Computed values

## PdTeSe (P3m1), S substituting for Se, 1 in 9
PET-MAD-S 1.6 (machine-learned potential) results
ΔE_sub: 0.15 eV

## rhombohedral TiHfCN (#160), substitutional lead on the hafnium site, substitution level 1/7
PBEsol results
ΔE_sub: 8.30 eV

## monoclinic Ga₅As₄Bi (#8), substitutional selenium on the arsenic site (site 2 of 2), substitution level 1/12
PBE results
remark: doubtful: it includes the strain energy of another functional's geometry
ΔE_sub: 0.09 eV

## trigonal TaWMo₂Se₈ (tantalum tungsten molybdenum selenide) (#156), substitutional antimony on the selenium site (site 5 of 8), substitution level 1/24
PET-MAD-S 1.6 (machine-learned potential) results
remark: doubtful: it includes the strain energy of another functional's geometry
ΔE_sub: 2.13 eV

## BiSbSeTe₂, substitutional lead on the bismuth site in a sheet, substitution level 1/4
SevenNet-0 (machine-learned potential) results
ΔE_sub: -0.05 eV

## spinel cadmium gallate (#227), substitutional lead on the gallium site, substitution level 1/8
LDA results
remark: doubtful: it includes the strain energy of another functional's geometry
ΔE_sub: 3.37 eV

## triclinic ordered Hf₀.₇₅Ti₀.₂₅N (#2), substitutional zirconium on the hafnium site (site 2 of 2), +1.5% biaxial strain in the (010) plane (cubic {110}), 1 in 12 substituted
PBE results
remark: doubtful
ΔE_sub: -0.12 eV

## trigonal Si₃As₄ (#159), substitutional gallium on the silicon site (site 2 of 2), substitution level 1/12
PBE results
remark: doubtful: it includes the strain energy of another functional's geometry
ΔE_sub: -0.44 eV

## monoclinic Ga₂Al₂NP₃ (#5), substitutional germanium on the nitrogen site, substitution level 1/4
PBE+D3(BJ) results
remark: doubtful: it includes the strain energy of another functional's geometry
ΔE_sub: 3.18 eV

## AlIn3As4 (P-43m), Cd substituting for Al, 1 in 4
MACE-MPA-0 (machine-learned potential) results
ΔE_sub: 0.53 eV

## rhombohedral InAuSb₂ (indium gold antimonide) (#160), substitutional magnesium on the indium site, substitution level 1/7
LDA results
remark: doubtful: it includes the strain energy of another functional's geometry
ΔE_sub: 0.23 eV

## Na3As-type sodium antimonide, substitutional calcium on the sodium site (11-fold site), substitution level 1/18
LAK results
remark: doubtful: it includes the strain energy of another functional's geometry
ΔE_sub: 0.54 eV

## triclinic ordered NbAs₀.₅P₀.₅ (#1), substitutional molybdenum on the niobium site (site 2 of 4), substitution level 1/12
PBEsol results
ΔE_sub: 0.86 eV

## rhombohedral CdHgSTe (#160), substitutional aluminum on the cadmium site, substitution level 1/7
PBEsol results
remark: doubtful
ΔE_sub: -0.45 eV

## ThRu2Ge2 (I4/mmm), Si substituting for Ge, 1 in 10
r2SCAN results
ΔE_sub: -0.66 eV

## trigonal NiCuAl₃ intermetallic (#164), substitutional lithium on the copper site, substitution level 1/6
PET-OMat-S (machine-learned potential) results
ΔE_sub: 0.66 eV

## orthorhombic ScCuSTe (#25), substitutional zirconium on the scandium site, substitution level 1/8
LDA results
remark: doubtful: it includes the strain energy of another functional's geometry
ΔE_sub: 0.86 eV

## SnSi3O8 (Immm), Bi substituting for Sn, 1 in 4
AM05 results
remark: doubtful: it includes the strain energy of another functional's geometry
ΔE_sub: 4.46 eV

## tetragonal In₂GaAlN₄ (indium gallium aluminum nitride) (#82), substitutional zinc on the gallium site, substitution level 1/4
MACE-MPA-0 (machine-learned potential) results
ΔE_sub: 1.60 eV

## trigonal ordered Ga₀.₂₅Al₀.₇₅As (#164), substitutional cadmium on the aluminum site (site 2 of 2), substitution level 1/12
LDA results
remark: doubtful: it includes the strain energy of another functional's geometry
ΔE_sub: 1.19 eV

## ScSbSeTe2, Pb substituting for Sb in a sheet, 1 in 7
r²SCAN+rVV10 results
remark: doubtful: it includes the strain energy of another functional's geometry
ΔE_sub: -0.81 eV

## trigonal ordered Sn₀.₅Ge₀.₅ (#156), substitutional phosphorus on the germanium site (site 2 of 3), substitution level 1/12
r2SCAN results
remark: doubtful: it includes the strain energy of another functional's geometry
ΔE_sub: 0.48 eV

## thortveitite-type scandium disilicate, substitutional titanium on the scandium site, substitution level 1/10
r2SCAN results
remark: doubtful: it includes the strain energy of another functional's geometry
ΔE_sub: 2.23 eV

## stishovite (silicon dioxide) (#136), substitutional palladium on the silicon site, substitution level 1/8
PBE results
remark: doubtful: it includes the strain energy of another functional's geometry
ΔE_sub: 7.86 eV